First-principles data

crystal & space group & system & functional & calculated bandgap energy [eV] \\
\hline
ordered Mg0.5Cd0.25Zn0.25O & P-4m2 & at 8 GPa & SCAN0 & 4.01 \\